First-principles data

According to r²SCAN, the magnesium cadmium selenide MgCdSe2 (space group P1, No. 1) has a volume of 26.8 Å3/atom.
At the HSE level, the Re-Ni compound ReNi5 (space group Cmmm, No. 65) shows an E_f of 0.22 eV atom⁻¹.
At the r2SCAN+rVV10 level, HfSnS2Te2 (space group P3m1, No. 156) shows a density of states within about 0.2 eV of the Fermi energy of 0.446 states/eV per atom, an elastic stiffness c11 of 58.48 GPa, an elastic stiffness c12 of 52.68 GPa, an elastic stiffness c13 of 16.09 GPa, an elastic stiffness c33 of 29.41 GPa and an elastic stiffness c44 of -31.48 GPa.
At the r2SCANh level, the cesium cadmium tin chloride Cs2CdSnCl6 (space group Fm-3m, No. 225) shows a computed minimum direct band gap of 3.470 eV.
At the SG4 level, Pt2SeS (space group Fmmm) shows an E_f of -0.28 eV atom⁻¹.
According to GGA-PBEsol, CaZnAgGa (space group F-43m) (remark: without LO-TO splitting) has a maximum zone-center phonon frequency (no LO-TO splitting) of 230 1/cm.
At the mBEEF level, the Mg-Ag-Al compound MgAgAl4 (space group C2/m, No. 12) ((001) biaxial strain, ε_∥ = +2.4%, ε_⊥ = 0) shows a computed band gap E_g of 0.00 eV.
At the MACE-MPA-0 (machine-learned potential) level, the Nb-Cd compound NbCd2 (space group P6/mmm, No. 191) shows a lowest zone-centre optic mode frequency (negative when imaginary) of 38.28 1/cm.
According to GGA-PBEsol, the hafnium platinum germanide HfPtGe (space group P63mc, No. 186) has a volume of 17.3 Å3/atom.
According to HSEsol, Sc3HgGa2 (space group P4/mmm) has a density of states within about 0.2 eV of the Fermi energy of 0.374 states/eV per atom.
At the r²SCAN level, Sc4Ga3N7 (space group R3m) shows a volume of 10.5 Å3/atom.
According to LDA, InAl2NP2 (space group I-4m2, No. 119) (-1.5% strain applied along the [001] axis) has a computed minimum direct band gap of 0.327 eV.